Calculated properties

crystal  symmetry  system  method  remark  result  expt.
N10 Si7 Sr1  Pc  -  r2SCAN+rVV10  -  E_form -1.4 eV per atom  -
As2 Cs2 Pt1  Cmcm  -  r2SCAN  -  modulus of rigidity (G) 9 GPa; E-modulus 23 GPa  -
Be2SnGeP4  I-4  (211) surface  r2SCAN+rVV10  may be polar  surface formation energy 1.3 J/m²  -
Cu1 Ga1 S1 Se1  I212121  -  the study of doping limits (r2SCAN, against HSE06's band edges)  -  n-type doping limit below the CBM 0.59 eV; p-type doping limit relative to the valence band maximum -0.26 eV; lower of the two doping limits, each measured into the gap from its band edge -0.26 eV  -
Zr2Ni2GaSb  I-42d  -  r2SCAN+rVV10  -  modulus of rigidity (G) 83 GPa; E-modulus 209 GPa  -
Ag2 Rb2 S4 Zr1  C222  -  r2SCAN  -  electronic contribution to the dielectric constant from r2SCAN 4.41  -
Br1 F2 Nd1  P21/m  -  r2SCAN+rVV10  -  D_calc 5.88 g/cm3; formation energy ΔEcp relative to the most competing phases 30 meV per atom  -
Ca8MgZnFe6Si16O48  C2  -  r2SCAN+U  -  E_form -3.0 eV per atom  -
Y5Zr3N8  R-3m  interstitial N  r2SCAN  -  N–host binding energy for a single guest atom -2.16 eV; ΔV on adding one N atom 11.2 Å^3; change in total cell magnetisation on addition of one nitrogen atom 0.00 μ_B  -
Au7 Cu1 (211)  Fm-3m  -  r2SCAN  -  surface formation energy 1.0 J/m²  -
Ho5Ni2Bi  I4/mcm  -  r2SCAN  -  D_calc 9.86 g/cm3; formation energy ΔEcp relative to the most competing phases 19 meV per atom; total DOS at the Fermi energy 0.80 per eV per atom  -
P1 Si1 Y2  Cmcm  -  optB86b-vdW  -  D_calc 4.44 g/cm3; formation energy ΔEcp relative to the most competing phases 17 meV per atom; total DOS at the Fermi energy 0.32 per eV per atom  -
Ga1 N2 Zr4  P63/mmc  -  r2SCAN  -  D_calc 6.74 g/cm3; formation energy ΔEcp relative to the most competing phases 105 meV per atom; atomization energy per atom 6.33 eV per atom; total DOS at the Fermi energy 0.74 per eV per atom  -
spinel ZnGa2O4  Fd-3m  -  r2SCAN+rVV10  -  D_calc 6.23 g/cm3; formation energy ΔEcp relative to the most competing phases -61 meV per atom; atomization energy per atom 4.81 eV per atom  density = 6.17 g/cm³ (spinel, single crystal)
Cd1 P4 Si2 Zn1  I-4  interstitial Li atom  a hydrogen-like model (on r2SCAN's band mass)  a hydrogen-like estimate  defect donor level below the conduction band edge 0.04 eV; ionisation energy of the defect's deepest level with respect to the closer band edge 0.04 eV  -
LiMnW2O8  C2/c  -  r2SCAN+U  -  modulus of rigidity (G) 55 GPa; E-modulus 144 GPa  -
Rb2 Te3  Pnma  -  r2SCAN+rVV10  -  E_form -0.9 eV per atom  -
Be1 F48 Sn7 Ti8  Fm-3m  -  PBE0  -  magnetic moment 0.0 μB/atom  -
Be1 Mg7 S24 Zn16  Pm  -  r2SCANh  -  E_form -1.2 eV per atom  -
MnCo2Ga3  P-3m1  -  r2SCAN  -  modulus of rigidity (G) 51 GPa; E-modulus 138 GPa  -
La3 Pd4 (10-10)  R-3  -  PBEsol  -  surface formation energy 1.0 J/m²  -
Ag1 F6 Li1 Si1 (0001)  P-31c  -  r2SCAN+rVV10  -  surface formation energy 0.5 J/m²  -
PrPt3B  P4mm  (001) surface  r2SCAN  -  surface formation energy 1.4 J/m²  -
pyrochlore Lu2Ru2O7  -  interstitial N atom  r2SCAN  may include the filling of a band  N–host binding energy for a single guest atom -2.95 eV  -
Ga3 Se4  R-3m  -  r2SCAN+rVV10  -  incompressibility 46 GPa  -
Na1 Rb2 Sb1 Se4  I-42m  -  DD-RSH-CAM with spin-orbit coupling  -  calculated DD-RSH-CAM minimum direct gap minus fundamental gap 0.00 eV  -
Bi2 Ge3 O9  P63/m  Co at the Ge position  the study of a defect (r2SCAN, along one configuration coordinate)  -  full width at half maximum of the defect emission at room temperature 0.62 eV; total Huang-Rhys (HR) factor of the defect centre 12.2  -
ordered Sc0.5Ga0.5N  Pna21  -  HSE06  -  calculated electronic band gap 4.6 eV  -
cubic LaAlO3  -  -  r2SCAN  -  D_calc 6.54 g/cm3; formation energy ΔEcp relative to the most competing phases -67 meV per atom; atomization energy per atom 6.82 eV per atom  LaAlO3 (pseudocubic perovskite, R-3c): density = 6.51 g/cm³ (single crystal, 298 K)
Ge1 O12 Rb2 Te3  R-3m  -  DD-RSH-CAM with spin-orbit coupling  -  calculated electronic band gap 4.4 eV  -
BaAg2GeS4  I-42m  -  r2SCAN  -  D_calc 4.85 g/cm3; formation energy ΔEcp relative to the most competing phases -33 meV per atom; atomization energy per atom 3.85 eV per atom  density = 4.93 g/cm³ (tetragonal, calculated from X-ray cell)
wurtzite-stannite Cu2HgSiSe4  -  -  r2SCAN  -  E_form -0.4 eV per atom  -